First-principles data

- gaseous Si(NH2)(OMe)3, name: aminotrimethoxysilane: G0W0@ωB97X-D3(BJ)//ωB97X-D3(BJ) (remark: not checked against measurements) E_B of occupied level 16 (numbered from the HOMO, degenerate levels grouped) 22.5 eV, E_B of occupied level 17 (numbered from the HOMO, degenerate levels grouped) 26.9 eV, E_B of occupied level 18 (numbered from the HOMO, degenerate levels grouped) 30.8 eV, E_B of occupied level 19 (numbered from the HOMO, degenerate levels grouped) 31.7 eV
- gaseous BMe2(NC4H8), name: dimethyl(pyrrolidino)borane: G0W0@ωB97X-D3(BJ)//ωB97X-D3(BJ) (remark: not checked against measurements) E_B of occupied level 16 (numbered from the HOMO, degenerate levels grouped) 21.6 eV, E_B of occupied level 17 (numbered from the HOMO, degenerate levels grouped) 22.4 eV, E_B of occupied level 18 (numbered from the HOMO, degenerate levels grouped) 23.4 eV, E_B of occupied level 19 (numbered from the HOMO, degenerate levels grouped) 24.4 eV, E_B of occupied level 20 (numbered from the HOMO, degenerate levels grouped) 28.3 eV